| compound | symmetry | case | method | remark | result |
|---|---|---|---|---|---|
| Zn2SnO4 | P4122 | Be on Zn's site, on the 4a site with 6 O neighbours at a mean 2.13 Å | DFT-r2SCAN | - | Be–O nearest-neighbour bond length for charge +1 1.57 Å; displacement of Be from the lattice site in charge state +1 0.83 Å; Be–O nearest-neighbour bond length for charge 0 1.58 Å; displacement of Be from the lattice site in charge state 0 0.70 Å |
| tetragonal BaTiO3 | P4mm | Be on Ti's site | DFT-r2SCAN | the perfect host is probably unstable at 0 K; this charge state isn't settled | Be–O nearest-neighbour bond length for charge +2 1.62 Å; displacement of Be from the lattice site in charge state +2 0.93 Å; Be–O nearest-neighbour bond length for charge +1 1.63 Å; displacement of Be from the lattice site in charge state +1 0.75 Å; Be–O nearest-neighbour bond length for charge -2 1.61 Å; displacement of Be from the lattice site in charge state -2 0.79 Å |